{"formula": "α-cristobalite SiO2(101) with 4.9 single silanols per nm²", "case": "reaction O-H* + Co(acac)2 → O-Co(acac)* + Hacac (first ligand exchange), 1.63 nm² cell", "xc": "r2SCAN+rVV10", "remark": "this method missed its lab check on barriers", "activation barrier (from the adsorbed state) [eV]": 0.42, "reverse barrier (from the adsorbed products) [eV]": 0.00, "overall barrier (largest rise from any state to a later one, desorption included) [eV]": 1.59}
{"formula": "clean monoclinic HfO2(-111) surface", "case": "etch step Cl2(g) → Cl (on 1 Hf and 1 O) + Cl (on 1 Hf), with the surface's Hf-O parted (Cl2 breaking its Cl-Cl bond), 1.31 nm² cell", "xc": "RPBE//r2SCAN+rVV10", "remark": "not checked against measurements; a higher saddle may lie on the way; the saddle covers only a later part of the step; the saddle covers only part of the step", "reverse barrier [eV]": 0.30}
{"formula": "amorphous Ga2O3", "case": "H atom (neighbours Ga at 1.67 Å (which has 4 O), Ga at 1.72 Å (4 O); nearest O at 2.45 and 2.56 Å) at an O vacancy holding one H (charge +1; as H on metal; the missing O was bonded to 3 Ga; nearest metals Ga at 1.7 Å, Ga at 2.1 Å, Ga at 2.3 Å, Ga at 3.3 Å and Ga at 3.3 Å)", "xc": "r²SCAN", "remark": "such values missed their lab check, which had only other elements; a learned potential made the glass", "quadrupole coupling C_Q of ²H [MHz]": 0.084, "field-gradient asymmetry η": 0.22}
{"formula": "alpha-Al2O3", "case": "substitutional rhenium impurity at the aluminum site, charge +2, spin 1, about C1 symmetry, nucleus: Al with 6 O at 1.84 to 1.96 Å, 3.33 Å from the atom with the most spin, the higher in axial coupling's size of 2 such", "xc": "r2SCAN on HSE06 geometries", "remark": "the isotropic part lacks core polarization", "isotropic ²⁷Al hyperfine coupling a [MHz]": 9.87, "axial ²⁷Al hyperfine coupling b (A∥ = a + 2b) [MHz]": 1.14}
{"formula": "Ru", "sg": "P63/mmc", "case": "Al-O pair (Al on Ru's site and interstitial O), 96-site supercell, 3.15 Å apart, sharing 2 host neighbours, O beside 4 Ru", "xc": "r²SCAN", "remark": "not checked against measurements; may not be converged with the k-mesh", "binding energy (positive if they attract) [eV]": 0.043}
{"formula": "fluorinated hexagonal (wurtzite) ZnO(10-10) with a surface F density of 11.9 nm⁻²", "case": "F atom (bonded to Mo, and to Zn of the surface; one of 2 alike) of intact adsorbed MoF6, coverage 0.75 per nm²", "xc": "r2SCAN ΔSCF on r2SCAN+rVV10 geometries", "remark": "its lab check passed, but had no case like this; the surface is metastable, as it has a lower form; partly dissociated, with a bond stretched by over 18%; at best metastable, as a reacted form is lower; a bond of the surface opens", "core-level F 1s binding energy (from the vacuum level of the adsorbate-free surface, calibrated to one measured line) [eV]": 691.67}